Simulation summary

a-Ge27S50Te23 by r²SCAN+rVV10 (remark: a learned potential made the glass; this method failed its lab check; its conductivities tend to be low) → κ_AF at 300 K 0.154 W/m-K, thermal diffusivity (300 K) 0.127 mm²/s
amorphous Hf56Ta27Al17 oxide by r²SCAN+rVV10 (remark: a learned potential made the glass; this method failed its lab check; its conductivities tend to be low) → κ_AF at 300 K 0.768 W/m-K, thermal diffusivity (300 K) 0.312 mm²/s
amorphous 67.4HfO2-16.3La2O3-9.3SiO2-7BaO (mol%) by r²SCAN+rVV10 (remark: a learned potential made the glass; this method failed its lab check; its conductivities tend to be low) → κ_AF at 300 K 0.693 W/m-K, thermal diffusivity (300 K) 0.306 mm²/s
amorphous 68.9SnO2-21.9ZnO-9.3Al2O3 (mol%) by r²SCAN+rVV10 (remark: a learned potential made the glass; this method failed its lab check; its conductivities tend to be low) → κ_AF at 300 K 0.821 W/m-K, thermal diffusivity (300 K) 0.326 mm²/s
a-Ga20Ge18S62 by r²SCAN+rVV10 (remark: a learned potential made the glass; this method failed its lab check; its conductivities tend to be low) → κ_AF at 300 K 0.269 W/m-K, thermal diffusivity (300 K) 0.181 mm²/s
a-Ge30Sb16Te48Se6 by r²SCAN+rVV10 (remark: a learned potential made the glass; this method failed its lab check; its conductivities tend to be low) → κ_AF at 300 K 0.156 W/m-K, thermal diffusivity (300 K) 0.123 mm²/s
amorphous 62.1SnO2-19.3Al2O3-18.6In2O3 (mol%) by r²SCAN+rVV10 (remark: a learned potential made the glass; this method failed its lab check; its conductivities tend to be low) → κ_AF at 300 K 0.813 W/m-K, thermal diffusivity (300 K) 0.330 mm²/s
a-Ge36S64 by r²SCAN+rVV10 (remark: a learned potential made the glass; this method failed its lab check; its conductivities tend to be low) → κ_AF at 300 K 0.238 W/m-K, thermal diffusivity (300 K) 0.175 mm²/s